First-principles data

[r²SCAN+rVV10] ZrPdTe4 in P-3m1, Ti substituting for Zr, 1 in 4: density of states within about 0.4 eV of the Fermi level = 0.441 states/eV per atom
[HISS] Ag2CuAl4 in Imm2, neutral Ag vacancy (V_Ag) (next to 2 Ag, 9 Al and 1 Cu), 35-atom simulation cell: density of states within about 0.4 eV of the Fermi level = 0.282 states/eV per atom
[DFT (PBEsol)] PtAg4 in R-3m, Au substituting for Ag (next to 12 Ag), 1 in 28: density of states within about 0.4 eV of the Fermi level = 0.324 states/eV per atom
[mBEEF] CsCl-type RuSi in Pm-3m: density of states within about 0.4 eV of the Fermi level = 0.141 states/eV per atom
[DFT (LDA)] La2AlGe2 in P4/mbm, neutral Ge vacancy (V_Ge), 30-atom simulation cell: density of states within about 0.4 eV of the Fermi level = 0.489 states/eV per atom
[r²SCAN+SOC] ZrNb2P in Cmcm, neutral P-on-Nb antisite, 24-atom cell: density of states within about 0.4 eV of the Fermi level = 0.466 states/eV per atom
[PBEsol+U] HfMoN in P4/nmm, Se substituting for N, 1 in 8: density of states within about 0.4 eV of the Fermi level = 0.383 states/eV per atom
[BEEF-vdW] Cd2HgO3 in R-3m: density of states within about 0.4 eV of the Fermi level = 0.304 states/eV per atom
[DFT (PBEsol)] Be2Pb2PAs3 in C2: density of states within about 0.4 eV of the Fermi level = 0.098 states/eV per atom
[DFT (LDA)] Hf2TiVO8 in Pmmm: density of states within about 0.4 eV of the Fermi level = 0.245 states/eV per atom, spin polarisation near the Fermi level = 94.87 %, largest spin moment on one atom = 0.978 μB
[HSEsol] Fe5Co in P-3m1 (remark: doubtful: the cells may be in different spin or electronic states, so their differences needn't come from the stated change): density of states within about 0.4 eV of the Fermi level = 0.870 states/eV per atom
[mBEEF] Pd15AuSn4 in P4/mmm: density of states within about 0.4 eV of the Fermi level = 0.644 states/eV per atom
[r²SCAN+D3(BJ)] Au8Cu in I4/mmm, neutral antisite Cu on the Au sublattice (Cu_Au) (next to 10 Au and 2 Cu), 27-atom simulation cell: density of states within about 0.4 eV of the Fermi level = 0.265 states/eV per atom
[MS2] Ag17PdZn2Al4 in I4mm: density of states within about 0.4 eV of the Fermi level = 0.310 states/eV per atom
[hybrid DFT (HSE06)] D022 VPd3 in I4/mmm, Nb substituting for vanadium (Nb_V), 1 in every 8 substituted (remark: doubtful: the cells may be in different spin or electronic states, so their differences needn't come from the stated change): density of states within about 0.4 eV of the Fermi level = 0.488 states/eV per atom, spin polarisation near the Fermi level = 22.62 %, net spin moment of the cell = 11.5 μB, largest spin moment on one atom = 2.031 μB
[DFT (PBEsol)] Hf4GeC2Bi in P-6m2, neutral N in an interstitial position (N_i), 32-atom simulation cell: density of states within about 0.4 eV of the Fermi level = 0.353 states/eV per atom
[DFT (r2SCAN)] MoNi9Al2 in P4/mmm, Mn substituting for Ni (site 4 of 4), 11.1% Mn: density of states within about 0.4 eV of the Fermi level = 0.652 states/eV per atom, spin polarisation near the Fermi level = -30.60 %, net spin moment of the cell = 2.711 μB, largest spin moment on one atom = 2.913 μB
[hybrid DFT (HSE06)] Sc6Si2Te3Se in P-1: density of states within about 0.4 eV of the Fermi level = 0.300 states/eV per atom
[HSE12s] SrPd4Bi2 in I4/mcm, neutral H in an interstitial position (H_i), 28-atom simulation cell: density of states within about 0.4 eV of the Fermi level = 0.389 states/eV per atom
[DFT (PBEsol)] LaPdZn in P31m, Y substituting for La, 1 in 9: density of states within about 0.4 eV of the Fermi level = 0.664 states/eV per atom
[r²SCAN-L] LaCoNiAs2 in Cmme, Si substituting for As (Si_As) (4-fold site), 1 in every 12 substituted: density of states within about 0.4 eV of the Fermi level = 0.644 states/eV per atom
[DFT (LDA)] SrZn in Pnma: density of states within about 0.4 eV of the Fermi level = 0.874 states/eV per atom
[DFT (PBEsol)] Hf3Pt4Si4 in C2/m, Ga substituting for Si (Ga_Si) (next to 3 Hf and 6 Pt), 1 in every 12 substituted: density of states within about 0.4 eV of the Fermi level = 0.332 states/eV per atom
[DFT (r2SCAN)] WTiMo2Te8 in P1, neutral Ti-on-Mo antisite (site 1 of 2), 24-atom cell: density of states within about 0.4 eV of the Fermi level = 0.590 states/eV per atom